r²SCAN+rVV10 gives a 3-atom Al cluster on TiN(111) capped by 1 ML F occupying the N sites of the following layer (remark: an idealized termination; this method missed its lab check; reactions weren't searched for, so a lower one may exist) an energy of the surface-bond-breaking configuration relative to the lowest-energy intact configuration of -3.44 eV. r²SCAN+rVV10 gives a 6-atom Mo cluster on bare Si0.5Ge0.5(100)-p(2×2) with buckled dimers (remark: this method missed its lab check; reactions weren't searched for, so a lower one may exist) an energy of the surface-bond-breaking configuration relative to the lowest-energy intact configuration of -1.22 eV. r²SCAN+rVV10 gives a cluster of 3 Ir atoms on the bare monoclinic ZrO2(-111) surface (remark: this method missed its lab check; reactions weren't searched for, so a lower one may exist) an energy of the surface-bond-breaking configuration relative to the lowest-energy intact configuration of -0.25 eV. r²SCAN+rVV10 gives Mn_5 cluster on Ru(0001) fully covered with H occupying the fcc hollow sites (remark: this method missed its lab check; reactions weren't searched for, so a lower one may exist) an energy of the surface-bond-breaking configuration relative to the lowest-energy intact configuration of -1.82 eV.